DFT results

| Compound | Symmetry | Case | Functional | Frequency of the lowest Γ-point optical mode (negative values denote imaginary frequencies) [cm⁻¹] |
|---|---|---|---|---|
| hexagonal ZrAuAl | P6$_{3}$/mmc | under uniaxial strain of -3% in the [11$\bar{2}$0] direction | PBEsol | -103.0 |
| Ta3NbMo2C6 | P3m1 | - | PBEsol | 79.01 |
| orthorhombic W$_{3}$VSe$_{4}$Te$_{4}$ | Pmm2 | - | r2SCAN+rVV10 | 20.83 |
| Na2Se5 | C2/m | on the lattice of Na2Te5 | r2SCAN | -89.16 |